Computed values

Sn atom inserted into amorphous Si4O5N2, charge 0, mean over cells
functional: r2SCAN
remark: a learned potential made the glass
Bader charge of Sn (at the start of migration): 0.93 e
net spin moment (at the start of migration): 0.0 μB
distance from Sn to its nearest atom (at the start of migration): 2.10 Å
strain energy of the glass (at the start of migration): 3.69 eV